SeTeTi, sheet, bilayer, 180° twist, Se on top of Te
functional: LDA (VWN)
calculated band gap: 0.00 eV

Ag$_2$CuAl intermetallic (P4/mmm, tetragonal)
functional: DFT-LDA
calculated band gap: 0.00 eV